Simulation summary

[r²SCAN+SOC] keithconnite (Pd20Te7), Ga at the Pd position (site 1 of 4), sublattice concentration 1/20: density of states within about 0.4 eV of the Fermi level = 0.426 states/eV per atom
[BEEF-vdW] AlFe14Si (space group P4/mmm, tetragonal), neutral vacancy on the Fe sublattice (site 4 of 5), cell size N_atoms = 32: density of states within about 0.4 eV of the Fermi level = 0.867 states/eV per atom, spin polarisation near the Fermi level = -26.58 %, net spin moment of the cell = 62.18 μB, largest spin moment on one atom = 2.556 μB